Calculated properties

With PBEsol, we obtain for ordered MgSnSe1.5Te0.5 (Cm, #8) (remark: doubtful: the gap is so narrow that the bands may be inverted) a CBM effective mass of 0.25 m₀. Calculations on ordered TaSi0.75Ge0.25S (I-42m, #121) with r2SCAN+rVV10 yield a heat of formation of -0.69 eV/atom. Calculations on ordered AgAlS0.5Se1.5 (C2, #5) with HSE06 yield a highest Gamma-point phonon wavenumber of the calculated cell of 419.1 cm⁻¹. With BEEF-vdW, we obtain for N2O2Pt (R-3m, #166) (+3% biaxial strain in the (0001) plane) a strain energy per atom of 16.14 meV/atom and a mean in-plane stress σ∥ (positive = tensile) of 5.732 GPa.